First-principles data

HSE06-D3(BJ)//r2SCAN+rVV10 run on Si(110) with one F on each top Si atom, etch step (*Si)(*SiF)SiF2 + Br(g) → (*Si)SiBrF2 + *SiF• (Br• breaking the Si-Si chain bond; once the site has reacted with 1 F2), periodic surface cell, 1.25 nm² in area (remark: not checked against measurements; without the halogen atom's spin-orbit coupling) finished: reaction energy (from the separated reactants to the product) = -1.14 eV